We ran DFT-r2SCAN on RuAu$_{2}$O$_{5}$ (space group Imma) and found that its average volume per atom is 14.3 Å³/atom.

We ran DFT-r2SCAN on CuY$_{3}$O$_{5}$ (space group P31m) and found that its heat of formation is -3.23 eV/atom.

We ran r2SCAN+rVV10 on TaGaPtTe$_{5}$ (space group P$\bar{3}$) and found that its heat of formation is -0.30 eV/atom.

We ran DFT-r2SCAN on Pt$_{2}$Si$_{3}$ (space group Pnma) and found that its heat of formation is -0.28 eV/atom.

When Co2ZnGe (space group Fm-3m) is calculated with DFT-r2SCAN, the maximum local magnetic moment is 0.76 Bohr magnetons, the μ$_{0M}$ is 0.00 T, the unsigned degree of spin polarisation at E$_{F}$ is 0.00 % and the energy advantage of parallel spin alignment over the best alternative arrangement is -33 meV per magnetic atom.

We ran DFT-r2SCAN on La3CuO5 (space group P-1) and found that its average volume per atom is 16.9 Å³/atom.

When SrSc3As3 (space group P63/mmc) is calculated with DFT-r2SCAN (remark: the magnetic order is undecided), the net magnetization is 0.00 μB per atom.

When TmWO$_{7}$P (space group Pm) is calculated with r2SCAN+rVV10 (remark: 4f moments left out), the net magnetization is 0.00 μB per atom.

We ran DFT-r2SCAN on Fe$_{5}$GeSi$_{4}$ (space group R$\bar{3}$m) and found that its heat of formation is -0.13 eV/atom.

When CrRhGe (space group P-62m) is calculated with DFT-r2SCAN, the shear modulus is 71 GPa and the Young's modulus (Y) is 186 GPa.

We ran r2SCAN+rVV10 on NiMo$_{5}$P$_{2}$ (space group I4/mcm) and found that its average volume per atom is 13.7 Å³/atom.

We ran DFT-r2SCAN on RuY$_{4}$Te (space group Pnma) (remark: the magnetic order is undecided) and found that its maximum local magnetic moment is 0.07 Bohr magnetons, its μ$_{0M}$ is 0.03 T and its unsigned degree of spin polarisation at E$_{F}$ is 7 %.